First-principles data

r2SCAN+rVV10 run on lone H₂ molecule on substrate-free graphene with a C6 ring vacancy whose 6 perimeter carbon sites are occupied by nitrogen, in the physisorbed state (remark: the molecule can also react with the sheet) finished: center-of-mass distance from the midplane of the sheet = 1.96 angstrom, lateral distance of the center of mass from the defect center = 0.08 angstrom, acute angle between the molecule's axis and the sheet's normal = 5 degrees, Bader charge of the molecule = 0.00 e, shortest interatomic distance between the molecule's hydrogen and the sheet's nitrogen = 3.20 angstrom, H-H bond length in the molecule = 0.746 Å